Simulation summary

With RPBE on rescaled r²SCAN geometries, we obtain for the bound F–vacancy pair, with the vacancy on the Ti site, in RuTi in Pm-3m (1 Ru and 4 Ti around F, after a single Ru atom has migrated from its regular site to one normally occupied by Ti) (remark: not checked against measurements) a binding energy of interstitial fluorine to the vacancy excluding ZPE (positive for attraction) of 2.17 eV and a vacancy trap binding energy for the fluorine interstitial (attraction positive, r2SCAN ZPVE included) of 2.17 eV.